Computed values

With WC, we obtain for Zr3N (P6322) (remark: doubtful: the average over energy may be far from the value at the Fermi level itself, and can even change the other way) a density of states within about 0.2 eV of the Fermi level of 0.667 states/eV per atom.
With HSE06, we obtain for V2Re7 (P-3m1) a density of states within about 0.2 eV of the Fermi level of 0.560 states/eV per atom.
With r2SCAN, we obtain for Pt4AgZn3 (I4/mmm) a density of states within about 0.2 eV of the Fermi level of 0.253 states/eV per atom.
Calculations on TaW3C2N2 (Cm) (+0.8% uniaxial strain along [001]) with PBEsol yield a density of states within about 0.2 eV of the Fermi level of 0.224 states/eV per atom, an energy relative to the unstrained cell of 1.286 meV/atom and a uniaxial stress, positive in tension of 5.015 GPa.
With sX-LDA, we obtain for Cd3SbCl3 (Pm-3m) a density of states within about 0.2 eV of the Fermi level of 0.032 states/eV per atom.
Calculations on Ti2Fe2Rh2SiAl (P-4m2) with BEEF-vdW yield a density of states within about 0.2 eV of the Fermi level of 0.486 states/eV per atom, a spin polarisation near the Fermi level of 90.46 % and a largest spin moment on one atom of 0.603 μB.
Calculations on HfPdNiAl (F-43m) (on the lattice of HfPdAuAl) with MS-PBEl yield a density of states within about 0.2 eV of the Fermi level of 0.675 states/eV per atom, a mean Fermi velocity of 4.357 10⁵ m/s and a largest spin moment on one atom of 0.000 μB.
With LDA, we obtain for Zr3Mo2C2N3 (R3m) (at p = 5 GPa) a density of states within about 0.2 eV of the Fermi level of 0.447 states/eV per atom.
With rVV10, we obtain for In3Se4 (R-3m) (ε_[1-100] = -2.4%, uniaxial) a density of states within about 0.2 eV of the Fermi level of 0.188 states/eV per atom, an energy relative to the unstrained cell of 3.185 meV/atom and a uniaxial stress, positive in tension of -1.629 GPa.
Calculations on Co5Ge3 (Cmmm) (+2.4% isotropic strain within the (010) plane) with r2SCAN yield a density of states within about 0.2 eV of the Fermi level of 0.610 states/eV per atom, a spin polarisation near the Fermi level of -9.81 % and a largest spin moment on one atom of 1.316 μB.
Calculations on CsRbNbCl4Br2 (I-4m2) (ε_[001] = -1.5%, uniaxial) with LDA yield a density of states within about 0.2 eV of the Fermi level of 1.155 states/eV per atom.
Calculations on Sc2Cu2Ga (P4/mbm) (ε_[110] = -1.2%, uniaxial) with PBEsol (remark: doubtful) yield a density of states within about 0.2 eV of the Fermi level of 0.724 states/eV per atom and an energy relative to the unstrained cell of 0.768 meV/atom.
Calculations on A15 triniobium aluminide (at p = 1.5 GPa) with MS1 yield a density of states within about 0.2 eV of the Fermi level of 1.476 states/eV per atom.
Calculations on SrNiCuZn (R3m) with HSE06 yield a density of states within about 0.2 eV of the Fermi level of 0.374 states/eV per atom and a mean Fermi velocity of 6.581 10⁵ m/s.
With LDA+SOC, we obtain for TiWNiAl5 (P2) (ε_[010] = +3%, uniaxial) a density of states within about 0.2 eV of the Fermi level of 0.651 states/eV per atom.
With revTPSS, we obtain for RuSb (Pnma) (+2.4% isotropic strain within the (010) plane) a density of states within about 0.2 eV of the Fermi level of 0.817 states/eV per atom.
Calculations on niobium(II) sulfide (P-6m2) (+2% isotropic strain within the (10-10) plane) with LDA yield a density of states within about 0.2 eV of the Fermi level of 0.657 states/eV per atom and a mean Fermi velocity of 5.512 10⁵ m/s.
Calculations on Ti2InN MAX phase (-0.8% isotropic strain within the (10-10) plane) with PBEsol yield a density of states within about 0.2 eV of the Fermi level of 0.561 states/eV per atom, an energy relative to the unstrained cell of 1.828 meV/atom and a mean in-plane stress, positive in tension of -2.451 GPa.
Calculations on simple hexagonal elemental silicon with HSE06 yield a density of states within about 0.2 eV of the Fermi level of 0.316 states/eV per atom and a mean Fermi velocity of 16.67 10⁵ m/s.
Calculations on PdCuIn2 (P-6m2) with PBEsol yield a density of states within about 0.2 eV of the Fermi level of 0.448 states/eV per atom.
Calculations on Pd5Ag2As (I4/mmm) (-1.5% isotropic strain within the (110) plane) with r2SCAN-L yield a density of states within about 0.2 eV of the Fermi level of 0.480 states/eV per atom.
Calculations on Au2NbSe (R-3m) with HSE06 yield a density of states within about 0.2 eV of the Fermi level of 0.427 states/eV per atom and a mean Fermi velocity of 4.622 10⁵ m/s.
With PBEsol, we obtain for Mg2LaPt (Cmcm) a density of states within about 0.2 eV of the Fermi level of 0.560 states/eV per atom.
With LAK, we obtain for Ti2SnS3Se3 (P3m1) (remark: doubtful: differences from other cells or methods may come from unequal k-meshes, smearings or other settings) a density of states within about 0.2 eV of the Fermi level of 0.109 states/eV per atom.